crystal & system & functional & remark & Ni Bader charge (ground state) [e] & final-state Bader charge of Ni, including the core-hole charge [e] \\
\hline
bare NiAl(110) surface & surface Ni atom (bonded to 6 Al and 4 Ni, and to Cl and W of the adsorbate; level with the adsorbate-free surface's top heavy atom) beside intact adsorbed WCl6, adsorbed at an areal density of 1.08/nm² & r2SCAN on r2SCAN+rVV10 geometries & partly dissociated, with a bond stretched by over 18%; may be in another magnetic state; at best metastable, as a reacted form is lower & -1.14 & -0.40 \\